Calculated properties

Calculations on InCl$_{3}$ adsorbed on single-layer MoS$_{2}$ without a substrate (adsorbed as the whole molecule, 0.72 per square nanometre) with r2SCAN+rVV10 yield a shortest bond length between an In atom of the adsorbate and an S atom of the surface of 2.76 Å and a largest change in d(In–Cl) from the free to the adsorbed molecule of 0.028 Å.